HoTe(100) (Fm-3m)/ZnIn2Te4(100) (I-4) Schottky contact, lattice match 3 by r2SCAN+rVV10 with HSE06 band edges (remark: this method failed a lab check: a barrier's change between two metals on one substrate; 4f levels left out) -> Φ_Bn 0.479 eV, Φ_Bp 0.967 eV
Pt(110) (Fm-3m)/ZrW2(110) (Fd-3m) stack, lattice match 3 by r2SCAN+rVV10 -> work per unit area to separate the interface into two free surfaces 7.07 J m-2, shortest distance across the interface 2.61 Å, work function difference (Pt minus ZrW2) 1.83 eV
TiAl(101) (P4/mmm)/MoO2(101) (P42/mnm) stack by r2SCAN+rVV10 -> work per unit area to separate the interface into two free surfaces 3.67 J m-2, shortest distance across the interface 1.95 Å
ZnGeN2(010) (Pna21) on CaTiO3(010) (Pnma) by r2SCAN+rVV10 with HSE06 band edges -> VBO (ZnGeN2 − CaTiO3) 1.07 eV, CBO (ZnGeN2 − CaTiO3) 0.406 eV
TiN(100) (Fm-3m)/CdTe(100) (F-43m) stack by r2SCAN+rVV10 -> shortest distance across the interface 2.45 Å, interface dipole (ID) -1.03 eV
FeCo6Ga3 (space group P21/m) by DFT-r2SCAN -> magnetic moment 1.1 μ_B/atom
Ba3In2O6(001) (I4/mmm)/NaBr(100) (Fm-3m) stack by r2SCAN+rVV10 -> work per unit area to separate the interface into two free surfaces 0.773 J m-2, shortest distance across the interface 2.37 Å, interface dipole (ID) -1.49 eV
ZrSiS(001) (P4/nmm)/TiC(100) (Fm-3m) stack by r2SCAN+rVV10 -> work per unit area to separate the interface into two free surfaces 0.471 J m-2, shortest distance across the interface 3.05 Å, work function difference (ZrSiS minus TiC) 0.195 eV
InOCl/GaS bilayer by r2SCAN+rVV10 with HSE06 band edges (remark: this method failed a lab check: barrier for holes) -> VBO (GaS − InOCl) 1.91 eV
Fm-3m GeTe(110) on F-43m BAs(110) by r2SCAN+rVV10 -> work per unit area to separate the interface into two free surfaces 1.23 J m-2, shortest distance across the interface 2.14 Å, interface dipole (ID) -0.686 eV
CaZrO3(001)–Ta(110) interface by r2SCAN+rVV10 (remark: this method failed a lab check: a work of adhesion's change between two substrates) -> reversible work per unit area to separate the interface into two free surfaces 2.25 J m-2, work of adhesion (limited to the metal's work of cohesion) 2.25 J m-2, Young contact angle θ_Y 102 deg
Cu6Sn5(100) (C2/c)/PbS(110) (Fm-3m) stack by r2SCAN+rVV10 -> shortest distance across the interface 2.27 Å, interface dipole (ID) 0.591 eV
Cs2GeO2Se (space group P21/m) by r2SCAN+rVV10 -> cell volume per atom 29 Å3/atom
SrFI/SnS bilayer by r2SCAN+rVV10 with HSE06 band edges -> CBO (SrFI − SnS) 1.08 eV
F-43m ZnS(100) on I-4 ZnGa2S4(100) by r2SCAN+rVV10 with HSE06 band edges -> VBO (ZnS − ZnGa2S4) 0.212 eV, CBO (ZnS − ZnGa2S4) 0.0430 eV
Co2MnGe(110) (Fm-3m)/HfGeTe4(010) (Cmc21) stack by r2SCAN+rVV10 (remark: this method failed a lab check: work of separation) -> work per unit area to separate the interface into two free surfaces 0.992 J m-2
CH on InSe by r2SCAN+rVV10 with HSE06 band edges -> CBO (CH − InSe) 3.01 eV
NdSb(100) (Fm-3m)/InNbO4(010) (P2/c) stack by r2SCAN+rVV10 -> shortest distance across the interface 2.44 Å, interface dipole (ID) -0.0772 eV
Te(10-10) (P3121)/RuSb2(010) (Pnnm) stack by r2SCAN+rVV10 -> work per unit area to separate the interface into two free surfaces 0.820 J m-2, shortest distance across the interface 2.60 Å, interface dipole (ID) -0.354 eV
HfH2(101) (I4/mmm)/AlGa3N4(010) (Cm) [wurtzite (11-20)] stack by r2SCAN+rVV10 (remark: this method failed a lab check: work of separation) -> work per unit area to separate the interface into two free surfaces 1.90 J m-2
K0.5Na0.5TaO3/LaAl0.75Y0.25O3 on SrTiO3(001) by a dielectric-dependent hybrid+SOC -> VBO (K0.5Na0.5TaO3 − LaAl0.75Y0.25O3) -0.164 eV, theoretical bandgap of K0.5Na0.5TaO3 4.01 eV, theoretical bandgap of LaAl0.75Y0.25O3 6.40 eV
Pt(100) (Fm-3m)/BaS(100) (Fm-3m) stack by r2SCAN+rVV10 -> shortest distance across the interface 2.37 Å, interface dipole (ID) 2.73 eV
SrMg2Sb2(0001) (P-3m1)/La2O3(01-11) (P-3m1) stack, lattice match 2 by r2SCAN+rVV10 -> work per unit area to separate the interface into two free surfaces 1.01 J m-2, shortest distance across the interface 1.99 Å, interface dipole (ID) 1.33 eV
interface of Ge with Cd0.625Mg0.375S, strained to ZnSe0.75Te0.25 (110) by HSE06+SOC -> VBO (Ge − Cd0.625Mg0.375S) 2.40 eV, theoretical bandgap of Ge 0.352 eV, theoretical bandgap of Cd0.625Mg0.375S 2.85 eV
Sc6N5 (space group C2/m) by DFT-r2SCAN -> calculated density 4.09 g/cm³, energy relative to competing phases -18 meV/atom, cohesive energy E_c 6.38 eV/atom, N(E_F) 0.20 per eV per atom
interface of In0.875Ga0.125As with In0.8125Al0.1875As0.875P0.125, strained to In0.875Al0.125As (001) by HSE06+SOC -> CBO (In0.8125Al0.1875As0.875P0.125 − In0.875Ga0.125As) 0.296 eV, VBO (In0.875Ga0.125As − In0.8125Al0.1875As0.875P0.125) 0.125 eV, theoretical bandgap of In0.875Ga0.125As 0.338 eV, theoretical bandgap of In0.8125Al0.1875As0.875P0.125 0.760 eV
InSe(0001) (R3m) on BaTiO3(100) (P4mm) by r2SCAN+rVV10 with HSE06 band edges -> VBO (InSe − BaTiO3) 1.57 eV, CBO (InSe − BaTiO3) -0.595 eV
P4/nmm CaHBr(001) on Amm2 KNbO3(010), fit 3 by r2SCAN+rVV10 -> work per unit area to separate the interface into two free surfaces 0.404 J m-2, shortest distance across the interface 2.30 Å, interface dipole (ID) 0.460 eV
Al(100) (Fm-3m)/Ir2Si(001) (Pnma) stack by r2SCAN+rVV10 -> work per unit area to separate the interface into two free surfaces 3.94 J m-2, shortest distance across the interface 2.39 Å, work function difference (Al minus Ir2Si) -0.848 eV
P-3m1 TiTe2(0001) on Fm-3m KI(100) by r2SCAN+rVV10 (remark: this method failed a lab check: work of separation) -> work per unit area to separate the interface into two free surfaces 0.209 J m-2
SrTiO3(110) (Pm-3m)/CdSe(110) (F-43m) stack, lattice match 2 by r2SCAN+rVV10 -> work per unit area to separate the interface into two free surfaces 0.436 J m-2, shortest distance across the interface 2.21 Å, interface dipole (ID) -0.236 eV
GaN(11-20) (P63mc) on InGa3N4(010) (Cm) [wurtzite (11-20)] by r2SCAN+rVV10 with HSE06 band edges -> VBO (GaN − InGa3N4) -0.307 eV, CBO (GaN − InGa3N4) 0.705 eV